Computed values

At the B3LYP-D4/C-PCM with 12 explicit outer waters level, [Cu(NH3)3(H2O)2]2+ (solvent: water) (square pyramidal, doublet) shows an average bond distance between copper and ammine nitrogen of 2.028 Å, a mean Cu–O(H2O) bond length of 2.202 Å, a hydrogen-bond number NHB (donor: solute, acceptor: outer waters) of 9 and a H-bond count with outer waters (solute as acceptor) of 2.